Calculated properties

We ran PW91 on Y3Au2 (space group P4/mbm, #127) and found that its N(E) within ~0.4 eV of E_F is 1.076 states/eV per atom.

We ran PBE on a neutral In vacancy (site 4 of 4) in In4GaP2As3 (space group Cm) (30-atom cell) (remark: doubtful: the moment doesn't fit the electron count, so bands are partly filled on this k-mesh) and found that its calculated E_LUMO − E_HOMO is 0.000 eV.

When Pb6S3SeTe2 (space group C2/m, #12) is calculated with PBE, the calculated lowest direct band-gap energy E_dir is 0.583 eV.

We ran LDA on a neutral H interstitial in FeI2 (space group P-3m1) (27-atom cell, Fe-rich) (remark: doubtful: it includes the strain energy of another functional's geometry) and found that its formation energy E_f is 0.34 eV.

We ran PBE on an Al2NP(11-20) slab (space group P3m1, #156) (8.7 Å thick film) and found that its E_vac − E_CBM is 3.95 eV.

When Au substituting for Cd in CdCr2Se4 (space group I41/amd) (1 in 4) is calculated with LDA, the net spin magnetic moment per cell is 23.08 μB and the largest atomic spin magnetic moment is 3.146 μB.

We ran HSEsol on a freestanding sheet of CrBr2Cl (remark: doubtful: it includes the strain energy of another functional's geometry) and found that its mixing energy relative to isostructural CrBr3 and CrCl3 sheets is 3.618 meV per atom.

When a SiGeO4(1 0 0) slab (space group Cmmm, #65) (12.3 Å thick film) is calculated with MACE-MPA-0 (machine-learned potential), the specific surface energy is 1.09 J m⁻².

When a bromine-for-selenium substitution (site 2 of 3) in Ga4Se3S (space group P3m1, #156) (sublattice concentration 1/12) is calculated with PBE+D3(BJ) (remark: doubtful: the moment doesn't fit the electron count, so bands are partly filled on this k-mesh), the net spin magnetic moment per cell is 0.556 μB and the largest atomic spin magnetic moment is 0.029 μB.

We ran BLYP+D3(BJ) on a sulfur-for-bromine substitution in CdI2-type magnesium bromide (space group P-3m1, #164) ((0001)-oriented, in-plane biaxial strain of -0.5%, 1 of 18 sites doped) and found that its net spin magnetic moment per cell is 1 μB and its largest atomic spin magnetic moment is 0.729 μB.

We ran PET-MAD-S 1.6 (machine-learned potential) on Au8Pd4InBi3 (space group I4/mmm, #139) and found that its mean atomic volume is 19.0 Å3/atom.

We ran PBE on SnSi2Ge3 (space group I-4m2, #119) and found that its shear modulus (VRH average) is 44.71 GPa, its aggregate Young's modulus Y (VRH) is 108.6 GPa, its C11 is 130.0 GPa, its C12 is 18.47 GPa, its C13 is 41.03 GPa and its C33 is 109.2 GPa.

When a freestanding sheet of Ti5AlI2 (space group I4/mmm, #139) (2-layer stack) is calculated with PBE+D3(BJ), the average nearest-neighbor distance is 2.793 Å, the out-of-plane distance between the outermost atoms is 19.35 Å and the average layer-to-layer distance is 11.06 Å.

When a SnSi3(1 1 0) slab (space group C2/m, #12) (H-capped slab of thickness 3.9 Å) is calculated with r2SCAN, the nucleus-to-nucleus film thickness excluding hydrogen atoms is 3.463 Å and the shortest distance between non-H atoms is 2.349 Å.

When a CaBi2(0 0 1) slab (space group Cmcm, #63) (9.1 Å thick film) is calculated with r2SCAN, the calculated bandgap is 0.00 eV. In experiments on bulk CaBi2 (Cmcm), the band gap is 0 eV (a metal, no gap).

We ran PW91 on Pd2GeSi (space group P21) (remark: doubtful: it includes the strain energy of another functional's geometry) and found that its ΔE_f is -0.32 eV/atom.

We ran LDA on a freestanding sheet of tantalum ditelluride and found that its electron work function is 5.06 eV.

When a titanium dioxide(0 0 1) slab (space group Pnma, #62) (4.5 Å thick film) is calculated with PBEsol, the E_vac − E_CBM is 4.19 eV. When TiO2 (phase not stated) is measured, the electron affinity is 4.1 eV (from conduction band minimum versus vacuum).

We ran MACE-MPA-0 (machine-learned potential) on a lithium aluminate(0 0 1) slab (space group P41212, #92) (4.7 Å thick film) and found that its specific surface energy is 1.53 J m⁻².

When a neutral tungsten vacancy defect in WMoC (space group P21212, #18) (vs. pure elements, 24 atoms/cell) is calculated with PBEsol, the formation energy E_f is 2.56 eV.

When a freestanding sheet of SnGe3SSe3 (space group R3m, #160) (1-layer-thick film) is calculated with LDA (remark: doubtful), the electron work function is 5.26 eV.

We ran LDA on a freestanding sheet of Bi2Te2Se and found that its calculated bandgap is 0.75 eV.

We ran LDA on an AuCu3Sn4(0 1 0) slab (space group C2/m, #12) (4.3 Å thick film) and found that its electron work function is 4.59 eV.

We ran r2SCAN on LiCr3O8 (space group Pnnm, #58) (remark: not the ground state) and found that its calculated widest DOS gap near the Fermi level E_F is 1.310 eV and its calculated E_LUMO − E_HOMO is 1.310 eV.